Simulation summary

SrSnO3 [Imma] (+2% biaxial strain in the (100) plane) was studied in WC, where its CBM effective mass equals 0.33 m_0.
Within WC, Ti₂Cu₃ [I4/mmm] (ε_biax = +1% in the (001) plane) is found to have a density of electronic states g(E) within roughly 0.2 eV on either side of the Fermi level of 0.948 states/eV per atom, a spin polarization near EF of -0.83 % and a maximum spin magnetic moment on a single atom of 0.227 μB.
Within DFT-HSE06, CoRu5Sn6 [C2/m] is found to have a density of electronic states g(E) within roughly 0.4 eV on either side of the Fermi level of 0.333 states/eV per atom, a spin polarization near EF of -29.20 % and a maximum spin magnetic moment on a single atom of 2.002 μB.
HfTaFe₄ [P-3m1] was studied in DFT-r2SCAN (remark: doubtful: two programs disagree under PBEsol), where its density of electronic states g(E) within roughly 0.4 eV on either side of the Fermi level equals 0.688 states/eV per atom.
Y2SnTe4 [Cm] (at 2 GPa) was studied in DFT-PBEsol, where its volume equals 31.5 Å³ per atom.
Ni₇Sb [Fm-3m] was studied in DFT-r2SCAN, where its density of electronic states g(E) within roughly 0.2 eV on either side of the Fermi level equals 1.125 states/eV per atom, its spin polarization near EF equals -64.67 % and its maximum spin magnetic moment on a single atom equals 0.862 μB.
Within DFT-PBEsol, Cd2Zn4Se3Te3 [P3m1] is found to have an elastic stiffness coefficient c44 of 17.82 GPa, a Voigt-Reuss-Hill Poisson ratio ν_VRH of 0.328, a longitudinal sound velocity vl (polycrystalline) of 3.734 km s⁻¹, a speed of sound (shear waves, polycrystal) of 1.891 km s⁻¹ and a Debye temperature (elastic) of 210.2 K.
Within SevenNet-l3i5 (machine-learned potential), A15 Cr₃Rh [Pm-3n] (ε_biax = -0.5% in the (001) plane) is found to have an E_strained − E_unstrained of 0.893 meV atom⁻¹ and a mean biaxial stress (tension positive) of -2.335 GPa.